First-principles data

Q: What does r2SCAN+U give for FeCaF₅ in C2/c, #15?
A: The ΔV/V_0 on Li insertion is 7.6 %, the average Li insertion potential vs. Li metal is 2.89 V, the average Li binding energy at interstitial sites is 2.89 eV atom⁻¹, the lithium uptake in atoms per formula unit is 1 and the energy above competing phases after full Li insertion is 81 meV/atom.

Task: estimate the r2SCAN+U result for zircon-type holmium chromate (remark: 4f levels left out).
Answer: ΔV/V_0 on Li insertion 3.2 %, average Li insertion potential vs. Li metal 2.48 V, average Li binding energy at interstitial sites 2.48 eV atom⁻¹, lithium uptake in atoms per formula unit 0.5 and energy above competing phases after full Li insertion 75 meV/atom

Q: What does r2SCAN+U give for FeMgF₆ in P2₁/c, #14?
A: The ΔV/V_0 on Li insertion is 1.4 %, the average Li insertion potential vs. Li metal is 6.32 V, the average Li binding energy at interstitial sites is 6.32 eV atom⁻¹, the lithium uptake in atoms per formula unit is 1 and the energy above competing phases after full Li insertion is 40 meV/atom.

Q: What does r2SCAN+U give for VCr₂O₇ in P6₃, #173?
A: The ΔV/V_0 on Li insertion is -9.4 %, the average Li insertion potential vs. Li metal is 3.40 V, the average Li binding energy at interstitial sites is 3.40 eV atom⁻¹, the lithium uptake in atoms per formula unit is 1 and the energy above competing phases after full Li insertion is 66 meV/atom.

Q: What does r2SCAN+U give for Al₂CoF₉ in P-3m1, #164?
A: The ΔV/V_0 on Li insertion is -3.6 %, the average Li insertion potential vs. Li metal is 4.55 V, the average Li binding energy at interstitial sites is 4.55 eV atom⁻¹, the lithium uptake in atoms per formula unit is 1 and the energy above competing phases after full Li insertion is 67 meV/atom.

Task: estimate the r2SCAN+U result for Ni₄CuO₈ in C2/m, #12.
Answer: ΔV/V_0 on Li insertion 1.5 %, average Li insertion potential vs. Li metal 4.28 V, average Li binding energy at interstitial sites 4.28 eV atom⁻¹, lithium uptake in atoms per formula unit 1 and energy above competing phases after full Li insertion 33 meV/atom